Simulation summary

LDA run on ordered Sc0.6In0.2Al0.2N(110) slab [I4mm], 6.6 Å film finished: ionization potential (IP) = 4.13 eV
PBEsol run on cassiterite (SnO2), (001) face, 6.4 Å film finished: average nearest-neighbor distance = 1.988 angstrom, height difference between the highest and lowest nuclei in the film = 5.123 angstrom, shortest nearest-neighbor distance = 1.970 angstrom